{"compound": "adsorbate-free monoclinic HfO2(-111)", "system": "one impact of a neutral 25 eV F atom, incident along the normal, on a line that passes 0.80 Å from O 1.2 Å below the top and 1.59 Å from Hf 1.2 Å below the top, slab at 0 K, at the moment of the greatest force on the projectile", "method": "r2SCAN molecular dynamics", "remark": "one trajectory, not a mean", "force on the incident particle [eV/Å]": 29.2, "rNN(projectile–O) [Å]": 1.29, "depth z of the projectile (z = 0 at the topmost host atom, z > 0 below) [Å]": 0.66, "kinetic energy E_kin of the bombarding particle [eV]": 9.74}
{"compound": "reconstructed β-Si3N4(0001) without any termination", "system": "one impact of a neutral 50 eV Ar atom, incident along the normal, on a line that passes 0.67 Å from N 0.5 Å below the top and 1.64 Å from Si 0.9 Å below the top, slab at 0 K, at the moment of the greatest force on the projectile", "method": "r2SCAN molecular dynamics", "remark": "one trajectory, not a mean", "force on the incident particle [eV/Å]": 24.6, "rNN(projectile–N) [Å]": 1.62, "depth z of the projectile (z = 0 at the topmost host atom, z > 0 below) [Å]": -0.88, "kinetic energy E_kin of the bombarding particle [eV]": 38.72}
{"compound": "Mo(110), with half a layer of O in threefold hollows (2×1)", "system": "one impact of a neutral 15 eV Ar atom, incident along the normal, on a line that passes 0.97 Å from Mo 0.1 Å below the top and 1.70 Å from Mo at the top, slab at 0 K, at the moment of the greatest force on the projectile", "method": "r2SCAN molecular dynamics", "remark": "one trajectory, not a mean", "force on the incident particle [eV/Å]": 28.0, "rNN(projectile–Mo) [Å]": 1.77, "depth z of the projectile (z = 0 at the topmost host atom, z > 0 below) [Å]": -1.22, "kinetic energy E_kin of the bombarding particle [eV]": 3.23}
{"compound": "clean Si(100)-p(2×2) asymmetric-dimer surface after addition of 13.5 F/nm²", "system": "one impact of a neutral 5 eV H atom, incident along the normal, aimed at a point 0.1 Å from the highest Si atom, on a line that passes 1.30 Å from F 0.8 Å above the top and 1.50 Å from F 0.6 Å above the top, slab at 0 K, at the moment of the greatest force on the projectile", "method": "r2SCAN molecular dynamics", "remark": "one trajectory, not a mean", "force on the incident particle [eV/Å]": 18.4, "rNN(projectile–Si) [Å]": 1.11, "depth z of the projectile (z = 0 at the topmost host atom, z > 0 below) [Å]": -1.10, "kinetic energy E_kin of the bombarding particle [eV]": 0.66}
{"compound": "α-cristobalite SiO2(101) slab with 4.9 OCH3 per nm² on its surface", "system": "one impact of a neutral 25 eV Ar atom, incident along the normal, on a line that passes 2.00 Å from H 1.9 Å above the top and 1.51 Å from H 0.6 Å above the top, slab at 0 K, at the moment of the greatest force on the projectile", "method": "r2SCAN molecular dynamics", "remark": "one trajectory, not a mean", "force on the incident particle [eV/Å]": 14.1, "rNN(projectile–Si) [Å]": 1.94, "depth z of the projectile (z = 0 at the topmost host atom, z > 0 below) [Å]": 4.70}
{"compound": "bare (100) face of Si0.5Ge0.5 reconstructed into a p(2×2) pattern of tilted dimers", "system": "one impact of a neutral 50 eV Ar atom, incident along the normal, aimed at a point 0.1 Å from the middle of the widest gap between the top atoms, on a line that passes 0.51 Å from Ge 2.9 Å below the top and 1.52 Å from Ge 4.3 Å below the top, slab at 0 K, at the moment of the greatest force on the projectile", "method": "r2SCAN molecular dynamics", "remark": "one trajectory, not a mean", "force on the incident particle [eV/Å]": 84.8, "rNN(projectile–Ge) [Å]": 1.40, "kinetic energy E_kin of the bombarding particle [eV]": 11.88}
{"compound": "GaN(0001) with 75% of a monolayer of Cl, counted per top Ga atom", "system": "one impact of a neutral 15 eV Ar atom, incident along the normal, aimed at a point 0.1 Å from the middle of the widest gap between the top atoms, on a line that passes 0.89 Å from Ga 0.1 Å below the top and 0.96 Å from N 0.7 Å below the top, slab at 0 K, at the moment of the greatest force on the projectile", "method": "r2SCAN molecular dynamics", "remark": "one trajectory, not a mean", "force on the incident particle [eV/Å]": 16.0, "rNN(projectile–Ga) [Å]": 1.81, "depth z of the projectile (z = 0 at the topmost host atom, z > 0 below) [Å]": -1.13, "kinetic energy E_kin of the bombarding particle [eV]": 2.87}